First-principles data

Q: What does ωB97M-V//r²SCAN+rVV10 give for the reaction Ru(CO)3(tmm·H)* + H2 → RuH(CO)3(tmm·H)* + H* (with that H on an atom that held the fragment) on β-Si3N4(0001) with 6.0 OH and 6.0 NH per nm², carrying the product of O-H* + Ru(tmm)(CO)3 → O-Ru(CO)3(tmm·H)* (1.50 nm² of surface per supercell) (remark: not checked against measurements; the slab has a lower form)?
A: The activation barrier (from the adsorbed state) is 1.00 eV, the transition-state energy (relative to the separated reactants) is 0.91 eV and the reaction energy (from the separated reactants to the adsorbed products) is 0.06 eV.